DFT results

Formula	Space group	Case	Theory	Remark	Result
MgCd4S2Te3	R3m	-	EV93	-	harmonic mean of the directional hole effective masses 0.352 m₀
Al2Ni3As	R-3m	-	MACE-MPA-0 (machine-learned potential)	-	C44 34.21 GPa; Voigt-Reuss-Hill Poisson ratio ν_VRH 0.343; polycrystalline P-wave velocity 5.498 km/s; S-wave velocity of the polycrystalline material 2.685 km/s; Debye temperature from elastic constants 381.4 K
Na2LaO6I	R-3	ε_biax = -2% in the (11-20) plane	HSE	-	calculated energy gap 4.4 eV
Ba2SrRe2O8	R-3m	-	r²SCAN	not the ground state; doubtful: two programs disagree under PBEsol	maximum local spin moment 0.882 Bohr magnetons
SrAl2C2	P-3m1	-	PET-OMat-S (machine-learned potential)	without LO-TO splitting	highest-frequency Γ mode without LO–TO splitting 551 cm^-1
K2PtTe2	Cmc21	-	SevenNet-0 (machine-learned potential)	without LO-TO splitting	highest-frequency Γ mode without LO–TO splitting 156 cm^-1
MnIn	P6/mmm	-	r²SCAN	-	lowest q = 0 optical phonon frequency ν_opt (minus sign if imaginary) 53.85 cm^-1
VNO5	P4/nmm	-	evGW0@r2SCAN	-	calculated energy gap 3.5 eV
HfIrRhSn	I-4m2	-	GGA-PBEsol	without LO-TO splitting	highest-frequency Γ mode without LO–TO splitting 194 cm^-1
Ca2HgSSe2	Cmc21	-	GGA-PBEsol	-	average electron effective mass 0.36 m₀
MoCuAl2	P4/mmm	-	GGA-PBEsol	-	calculated energy gap 0.0 eV
Pd2Cu	P63/mmc	-	HSE	-	average volume per atom 14 Å^3/atom
Ge3C	R3m	-	HSE	-	calculated energy gap 0.0 eV
Mn3SnAs	P-4m2	-	r²SCAN	-	ΔE_f -0.1 eV/atom
Mg3Nb2O8	C2/m	-	HISS	doubtful	harmonic mean of the directional hole effective masses 2.691 m₀
CaInF6	Fm-3m	-	DFT-LDA	-	K_0 61 GPa